Simulation summary

| formula | space group | case | method | remark | result |
|---|---|---|---|---|---|
| NaLi2CuTiSe4 | P-42m | -1% biaxial strain in the (001) plane | PBE | - | conduction-band effective mass 1.22 m₀ |
| rhombohedral FeCo$_{3}$Ni | R3m | - | PET-OMat-S (machine-learned potential) | - | volume per atom 11.0 A^3/atom |
| orthorhombic BaPbZr$_{2}$O$_{6}$ | Pmm2 | uniaxial strain ∥ [010]: -1% | PBEsol | - | maximum distance from Ba to its first-shell neighbors 3.128 Å; average strain perpendicular to the loading direction 0.257 % |
| WSe$_{2}$ | - | atomically thin sheet | optB86b-vdW | - | formation enthalpy -0.38 eV/atom |
| AlB2-type ZrB$_{2}$ | - | - | rev-vdW-DF2 | without LO-TO splitting | highest phonon wavenumber at q = 0 (without LO–TO splitting) 766 cm^-1 |
| orthorhombic FeCoB | Fmmm | under biaxial strain of +1.6% in the (100) plane | PBEsol | - | maximum distance from Co to its first-shell neighbors 2.705 Å; lattice strain perpendicular to the (100) planes -1.330 % |
| ScSn2TaO6 | Pmm2 | - | LAK | doubtful | hole effective mass (harmonic mean over directions) 0.540 m₀ |
| D019 Ti$_{3}$Al | - | (0001)-plane biaxial strain: -2.25%, cell clamped out of plane | PBEsol | - | avg. NN distance r$_{NN}$ 2.738 Å; min. Ti–1NN distance 2.725 Å; maximum distance from Ti to its first-shell neighbors 2.830 Å |